Task: estimate the r2SCAN-L result for hexagonal Hf4C2SiSn [P-6m2].
Answer: DOS within ~0.2 eV of EF 0.322 states/eV per atom

Task: estimate the BLYP result for Ti4Ni3 [P6/mmm].
Answer: DOS within ~0.2 eV of EF 0.998 states/eV per atom